formula & symmetry & system & theory & electron-phonon resistivity at 300 K [μΩ·cm] & lab value \\
\hline
Ga2 Si2 Y1 & #164 & - & DFT (PBEsol) & 15.6 & - \\
YAgNiGe2 & I-4m2 & - & DFT (PBEsol) & 15.6 & - \\
NaCl-type lanthanum monoxide & - & -3% (001) biaxial strain & DFT (PBEsol) & 13.0 & unstrained LaO (NaCl type, Fm-3m): resistivity 270 μΩ cm (300 K) \\
Hf1 V1 W1 & #156 & - & DFT (PBEsol) & 35.0 & - \\
HfW2C2 & R-3m & - & DFT (PBEsol) & 16.7 & - \\
Ru1 Sc1 Si1 & #189 & - & DFT (PBEsol) & 92.8 & - \\
ZrRh2Zn & Fm-3m & - & DFT (PBEsol) & 14.6 & - \\
ZrMo3Ga2C2 & P3m1 & - & DFT (PBEsol) & 39.6 & - \\